DFT results

titanium trialuminide (TiAl$_3$) [I4/mmm, tetragonal], H$_\text{i}$ diffusion, highest saddle point along the three-dimensional migration path, H with 3 Al in its first coordination shell; r2SCAN; shortest H-Al interatomic distance: 1.69 Å; separation of the hydrogen atom from the closest ideal H-neighboring aluminum lattice site: 1.48 Å; H jump distance: 1.94 Å
scandium trialuminide (Al$_3$Sc) [Pm$\bar{3}$m, cubic], hydrogen trapped by the aluminum vacancy, H coordinated by 1 Al and 2 Sc; r2SCAN; shortest H-Al interatomic distance: 1.78 Å; shortest H-Sc interatomic distance: 2.12 Å; off-center displacement of H from the vacancy at the nearest ideal Al site: 1.44 Å
H-decorated Σ11 (113)[1$\bar{1}$0] STGB of FCC Al, at interstitial sites, 1.08 atoms nm⁻² of solute; r2SCAN; d$_{min}$(H-Al): 1.74 Å; extra boundary-normal displacement of the grains compared with the clean boundary (positive = expansion): 0.03 Å
purple gold (AuAl$_2$) [Fm$\bar{3}$m, cubic], hydrogen trapped by the gold vacancy, nearest neighbors of H: 4 Al; r2SCAN; shortest H-Al interatomic distance: 1.97 Å; off-center displacement of H from the vacancy at the nearest ideal Au site: 1.24 Å
CuAl2 [I4/mcm], H migration by the interstitial mechanism, at the highest saddle for diffusion in three dimensions, H next to 4 Al and 1 Cu; r2SCAN; shortest H-Al interatomic distance: 1.81 Å; shortest H-Cu interatomic distance: 1.94 Å; separation of the hydrogen atom from the closest ideal H-neighboring aluminum lattice site: 1.63 Å; H jump distance: 1.88 Å
Ta$_2$AlC [P6$_3$/mmc, hexagonal], H$_\text{i}$ diffusion, highest-energy transition state of (001) in-plane migration, H with 2 Al and 1 Ta neighbors; r2SCAN; shortest H-Al interatomic distance: 1.83 Å; shortest H-Ta interatomic distance: 1.83 Å; separation of the hydrogen atom from the closest ideal H-neighboring aluminum lattice site: 1.64 Å; H jump distance: 2.11 Å